Simulation summary

freestanding (110)-oriented tetragonal ZrO2 (P42/nmc) thin film with a thickness of 6 cation layers, planes indexed in a 3.6 × 3.6 × 5.2 Å lattice, strained by -3% along both in-plane axes, bare surfaces by r²SCAN+rVV10 (remark: the same calculation in HSE06 missed its lab check; it may have no barrier to the lower form; only metastable; the k-mesh can miss a band edge) -> ionisation energy (from the bulk band edge, mean of both faces) 8.23 eV
a free-standing (010) film of 4 cation layers cut from monoclinic (P21/c) HfO2, bare by HSE06 on r²SCAN+rVV10 geometries (remark: this method missed its lab check; it may have no barrier to the lower form; only metastable; the k-mesh can miss a band edge) -> ionisation energy (from the bulk band edge, mean of both faces) 8.86 eV